RPBE//r²SCAN+rVV10 run on Ge(111) with one H bonded to every outermost Ge atom, etch step (*Ge)SiI3 + I(g) → *Ge• + SiI4(g) (I• breaking the last Si-Ge back bond, from the Si side), cell area 1.25 nm² (remark: r2SCAN+rVV10 missed its lab check on barriers; a barrierless path may exist; its electronic state is in doubt; semilocal DFT tends to lower or remove radicals' barriers) finished: reverse barrier (from the adsorbed products) = 1.57 eV
rev-vdW-DF2//r²SCAN+rVV10 run on clean (10-10) facet of GaN, etch step CF3I(g) → CF3 (on 1 Ga) + I (on 1 Ga), where the CF3 is held only through its F, with no bond from its C to the surface (CF3I breaking its C-I bond), in-plane cell area of 0.99 nm² (remark: not checked against measurements; a far lower form of the product probably exists) finished: reverse barrier = -0.05 eV